Simulation summary

HISS run on interstitial H in amorphous InGaZnO4, 168-atom sample no. 3, Fermi level at the conduction band minimum, against ½H2 (remark: a learned potential made the glass; the activation energy is too high, to judge by measurements; the highest saddle's energy is only estimated) finished: lowest formation energy plus long-range migration barrier (charge +1) = 0.75 eV